First-principles data

With rev-vdW-DF2, we obtain for YCl3 (space group R-3) (at 1 GPa) a hole eff. mass (directional harmonic avg.) of 1.161 mₑ.
With vdW-DF-cx, we obtain for LaYSc2O6 (space group Cm) (+2% biaxial strain parallel to (001)) a hole eff. mass (directional harmonic avg.) of 1.652 mₑ.
With AM05, we obtain for GaAl2B3N6 (space group P3m1) a hole eff. mass (directional harmonic avg.) of 0.714 mₑ.
With PBEsol, we obtain for ScBi2AlO6 (space group R3) a hole eff. mass (directional harmonic avg.) of 1.025 mₑ, a G_H of 54.79 GPa, an E_VRH of 146.7 GPa, an elastic stiffness constant C11 of 267.3 GPa and an elastic stiffness constant C12 of 147.4 GPa.
With LDA, we obtain for ordered Na0.75Rb0.25F (space group Pm-3m) (remark: doubtful) a hole eff. mass (directional harmonic avg.) of 1.593 mₑ.
Calculations on hexagonal InGaO3 (space group P63/mmc) with RPBE yield a hole eff. mass (directional harmonic avg.) of 1.573 mₑ.
With rev-vdW-DF2, we obtain for GeSnBr2I2 (space group R3m) (under uniaxial strain of +1.2% in the [1-100] direction) (remark: doubtful) a hole eff. mass (directional harmonic avg.) of 2.191 mₑ.
With PBE, we obtain for Mg2Zn2TeSe3 (space group Fmm2) (+0.75% biaxial strain parallel to (001)) a hole eff. mass (directional harmonic avg.) of 0.347 mₑ, a total energy per atom referenced to zero strain of 0.471 meV per atom and a mean in-plane stress σ_∥ (positive = tensile) of 0.399 GPa.
With PBE, we obtain for monoclinic HfO2 (under uniaxial strain of +1% in the [010] direction) (remark: doubtful) a hole eff. mass (directional harmonic avg.) of 2.472 mₑ.
Calculations on a two-dimensional structure of ordered MoSe0.5S1.5 (-0.8% in-plane biaxial strain) with GFN1-xTB (tight binding) yield a hole eff. mass (directional harmonic avg.) of 1.478 mₑ, a total energy per atom referenced to zero strain of 1.319 meV per atom and an avg. in-plane σ_2D (tension > 0) of -0.859 N/m.
Calculations on KSc2AgTe4 (space group P2/m) with PBEsol yield a hole eff. mass (directional harmonic avg.) of 0.236 mₑ.
With LDA, we obtain for CdMnSe2 (space group Cm) (+0.8% biaxial strain in the (010) plane) a hole eff. mass (directional harmonic avg.) of 0.972 mₑ and a largest atomic spin magnetic moment of 4.546 Bohr magnetons.
With LDA (VWN), we obtain for ordered AlAs0.5Sb0.5 (space group P3m1) (remark: doubtful: the gap is so narrow that the bands may be inverted) a hole eff. mass (directional harmonic avg.) of 0.199 mₑ.
With PBE, we obtain for TiWO5 (space group Pmc21) (remark: doubtful) a hole eff. mass (directional harmonic avg.) of 3.903 mₑ.
With r²SCAN, we obtain for Rb5CuSe3 (space group P-62m) (+1% biaxial strain parallel to (11-20)) (remark: doubtful) a hole eff. mass (directional harmonic avg.) of 3.010 mₑ.
Calculations on Au3NbSe4 (space group P-43m) with PBE+D3(BJ)-ATM yield a hole eff. mass (directional harmonic avg.) of 0.422 mₑ, a G_H of 17.10 GPa, an E_VRH of 43.98 GPa, an elastic stiffness constant C11 of 69.04 GPa and an elastic stiffness constant C12 of 16.75 GPa.